Computed values

According to PBE0, antifluorite Na₂Te has a calculated smallest valence-to-conduction band separation at the same k-point of 3.52 eV.